the aqueous oxidation of the Ge-Si bond of Ge(GeH3)2(OH)-SiH3 (a cluster model of SiGe) by HO2⁻, 3 further explicit waters, etchant at 1 mol/L, multistep oxidation by r2SCAN-D4/SMD//B3LYP-D4 (remark: this method missed its lab check; the change with temperature is unreliable; a lower path may exist; ωB97M-V's barriers for Ge and SiGe are far above those from measured etch rates) => per-bond log10 TST rate (rate in s⁻¹) for 1 M etchant at T = 80 °C 7.8
hydrogen-free silicon oxycarbide glass with 9 atomic percent carbon (simulated as Si42C10O64), reaction Si-O + HCl → Si-Cl + H-O of one molecule with one Si-O bond, at one 1.68 Å bond picked for a low product, with the attacked Si bonded to 3 O and 1 C, and the leaving O to 2 Si at an angle of 125° to the bond by r2SCAN+rVV10 (remark: this method missed its lab check on reaction energies; the glass is a bond-switching model) => Gibbs energy of reaction ΔrG (25 °C, all partial pressures 1 bar) -0.47 eV, Gibbs energy of reaction ΔrG (400 °C, all partial pressures 1 bar) 0.09 eV, Gibbs energy of reaction ΔrG (900 °C, all partial pressures 1 bar) 0.81 eV
the gas-phase reaction ZnMe(OEt) → Zn(OEt) + Me by ωB97M(2)//PBE0-D3(BJ) (remark: the same calculation in ωB97M-V missed its lab check) => ΔH_diss(298 K) of the bond 321.1 kJ mol⁻¹
alpha-Al2O3 [R-3c], Zr on Al's site, charge 0, spin 1/2, about C1 symmetry, nucleus: O with 3 Al at 1.80 to 1.95 Å and 1 Zr at 2.07 Å, 2.07 Å from the atom with the most spin by r2SCAN on HSE06 geometries => ¹⁷O quadrupole coupling constant 2.29 MHz, spin-up minus spin-down electron count in the atom's Voronoi cell 0.069 electrons
hcp Ru(0001) / 15.9 O atoms per nm² / fcc Rh(111) junction, listed from the bottom up, strained by up to 0.3%, close-packed rows parallel by r2SCAN meta-GGA (remark: this method missed its lab check; an idealized interface; it has moments that may be an artifact) => work of separation at the weakest cut 1.31 J/m^2
gas-phase reaction Al(CH2CHCH2)I2 → Al(CH2CHCH2)I + I by ωB97M-V//PBE0-D3(BJ) (remark: not checked against measurements) => molar reaction enthalpy at 298 K 321.9 kJ mol⁻¹
ferroelectric orthorhombic zirconium dioxide, Ni interstitial defect by DD-RSH-CAM (remark: a lower state may be missing; less sure for a partly filled d or f shell; a charge may not be stable; this method missed its lab check) => (+3/+4) level relative to the valence band maximum 0.52 eV, (+3/+4) level's depth below the conduction band minimum 5.95 eV, (+2/+3) level relative to the valence band maximum 0.68 eV, (+2/+3) level's depth below the conduction band minimum 5.78 eV
ordered Sc0.125Al0.875N [#8], Ag at the Sc position, an ordered alloy by r2SCAN with HSE06 band edges (remark: less sure for a partly filled d or f shell; the carriers may be the host's own; a charge may not be stable; the host's gap may be too narrow) => (+1/+2) level relative to the valence band maximum 0.31 eV, (+1/+2) level's depth below the conduction band minimum 5.04 eV
reactant complex (RC) of the protolysis InF3(g) + HCl(g) → InClF2(g) + HF(g), singlet by PBE0-D3(BJ)//ωB97X-D3(BJ) (remark: not checked against measurements) => 298 K enthalpy referenced to the isolated reactants -48.3 kJ mol⁻¹
Y3Al5O12 garnet, Cl interstitial defect by HSE06 hybrid DFT (remark: a lower state may be missing; a further charge may be stable; this method missed its lab check) => maximum stable charge state, q_max 3 e
single indium adatom on suspended monolayer PtSe2 (1T polytype) without defects by HSE06+rVV10 on r2SCAN+rVV10 geometries (remark: the same calculation in r2SCAN+rVV10 missed its lab check; may not be converged) => depth of the deepest binding site below the free-atom energy (positive if bound) 1.95 eV, ΔETS for atom permeation, referenced to the gas-phase atom 0.12 eV
amorphous InGaZnO4, O atom (bonded to 2 In and 2 Ga at 1.90 to 2.26 Å), defect-free, quenched sample 8 by r2SCAN with semicore states (remark: such values missed their lab check; a learned potential made the glass) => nuclear quadrupole coupling constant C_Q of ¹⁷O 2.44 MHz
amorphous Ta2O5 film surface with an areal OH density of 4.7/nm², inhibitor layer of butylphosphonic acid (bound by BuPO3H2 + OH* → PC4H10O3* + H2O), 1.27 nm² cell by rev-vdW-DF2//r2SCAN+rVV10 (remark: r2SCAN+rVV10 missed its lab check on layers' densities and losses; one patch of a glass that a learned potential made; sensitive to the site; the slab has a lower form) => stepwise reaction energy per added molecule for a coverage increase from 0 to 0.8 molecules/nm² -1.37 eV, stepwise reaction energy per added molecule for a coverage increase from 0.8 to 1.6 molecules/nm² -1.22 eV, stepwise reaction energy per added molecule for a coverage increase from 1.6 to 2.4 molecules/nm² -1.12 eV, stepwise reaction energy per added molecule for a coverage increase from 2.4 to 3.1 molecules/nm² -0.82 eV, stepwise reaction energy per added molecule for a coverage increase from 3.1 to 3.9 molecules/nm² -1.28 eV, stepwise reaction energy per added molecule for a coverage increase from 3.9 to 4.7 molecules/nm² -0.61 eV
silicon dioxide [#152], α-quartz structure, in uniaxial strain normal to (0001), lateral lattice held by r2SCAN meta-GGA => strain energy at 15% tensile strain 97.7 meV/atom, strain energy at 18% tensile strain 153.0 meV/atom, strain energy at 21% tensile strain 222.4 meV/atom, strain energy at 24% tensile strain 305.2 meV/atom, strain energy at 27% tensile strain 400.7 meV/atom, strain energy at 30% tensile strain 508.1 meV/atom
carbon-bridged OSG (SiCOH) with bridging CH2:O = 1:3 (model Si32C16O48H32), reaction Si-C + NH3 → Si-NH2 + H-C of one molecule with one Si-C bond, at one 1.87 Å bond picked as typical, with the attacked Si bonded to 2 O and 2 C, and the leaving C to 2 H and 2 Si at angles of 109°, 110° and 111° to the bond, at the transition state by r2SCAN+rVV10 (remark: the glass is a bond-switching model) => imaginary frequency ωi of the unstable mode in an otherwise rigid glass 1261 cm-1, Si–C distance (attacked atom to leaving atom) 2.55 Å, Si(attacked)–N(molecule) distance 1.89 Å, r(N_mol···H_transferred) 1.22 Å, C(leaving)–H(transferred) distance 1.43 Å
H-covered Si(001)-2×1, reaction SiH3CH3(g) + H* → SiH2CH3* + H2(g) (exchange with a surface group; the two bonds swap partners) at a surface Ge atom next to Si, 2.36 nm² cell by r2SCAN+rVV10 => new Si-Ge bond length in the product 2.38 Å
SiH2SiH2* dissociation to 2 SiH2* on the Si termination of CoSi2(111) by harmonic transition-state theory on rev-vdW-DF2 (remark: this method missed its lab check on barriers; no saddle was found on the path) => common logarithm of the rate constant of the back reaction in s⁻¹ per site, at 300 °C and unit coverages 12.4
pristine Ru(0001) compared to a-HfO2 with a surface OH density of 6.7 per nm², initial uptake of tetrakis(dimethylamido)hafnium after the inhibitor butylphosphonic acid (100 Pa; a full layer wherever it stays), precursor at 10 Pa by transition-state theory on optB88-vdW//r2SCAN+rVV10 (no better than guessing on published processes) (remark: r2SCAN+rVV10 missed its lab check on sticking probabilities; first steps on ideal surfaces, not a film's selectivity; one patch of a glass that a learned potential made; this approach missed its lab check on selectivity; uptake on HfO2 is rough; uptake on Ru(0001) may be too low) => lg of the substrate-to-substrate uptake rate ratio, Ru(0001) divided by HfO2, T = 150 °C -64.4, lg of the substrate-to-substrate uptake rate ratio, Ru(0001) divided by HfO2, T = 250 °C -51.9
clean Mo(110), Cl atom (in Cl3MoO; bonded to Mo, and to 2 Mo of the surface; one of 2 alike) of the adsorbed product of the step MoOCl4 → MoOCl3* + Cl*, coverage 0.89 per nm² by PBEsol ΔSCF on r2SCAN+rVV10 geometries (remark: not checked against measurements; the product may have lower forms) => Cl 2p3/2 XPS chemical shift referenced to Cl bonded to Mo in the free MoOCl4 molecule after addition of the adsorbate-free surface's work function -1.83 eV
reaction CHF2CN(g) + e⁻ → CF2CN(g) + H⁻(g), parent molecule: difluoroacetonitrile by ωB97M-V//ωB97X-D3(BJ) (remark: not checked against measurements) => thermodynamic energy threshold E_thr at 0 K 3.30 eV
Al/1H-MoS2 free-standing monolayer with one S2 double vacancy, both S atoms of a column removed (one Al atom) by r2SCAN+rVV10 (remark: this method missed its lab check) => depth of the deepest binding site below the free-atom energy (positive if bound) 2.60 eV, ΔETS for atom permeation, referenced to the gas-phase atom -0.10 eV, energy change on moving one Al atom from the bulk to its most stable site 1.14 eV, formation energy of the pass-through transition state, referenced to bulk Al 3.63 eV, lowest-energy-site energy with respect to an adatom on the pristine monolayer -1.02 eV, transition-state energy of through-layer migration, adatom on the pristine layer as reference 1.47 eV
gas-phase reaction BH2(OEt) → BH(OEt) + H by ωB97M-V//PBE0-D3(BJ) (remark: not checked against measurements) => ΔH_diss(298 K) of the bond 439.3 kJ mol⁻¹, Gibbs free energy change of the reaction at 298 K and 1 bar 404 kJ mol⁻¹, Gibbs free energy change of the reaction at 500 K and 1 bar 379 kJ mol⁻¹, Gibbs free energy change of the reaction at 700 K and 1 bar 353 kJ mol⁻¹
polar Pca2₁ Hf0.5Zr0.5O2 containing Ga on 6.25% of cation sites together with compensating O-site vacancies on 1.56% of O sites, (111) film at +1% biaxial strain, one quasi-random Hf15Zr15Ga2O63 cell by r2SCAN+rVV10 (remark: not checked against measurements) => computed energy gap (counting any defect levels) 3.96 eV
gas-phase reaction InH2(NHtBu) → InH2(NH2) + Me2C=CH2 by ωB97M(2)//PBE0-D3(BJ) (remark: not checked against measurements) => enthalpy change of the reaction at 298 K 65.4 kJ mol⁻¹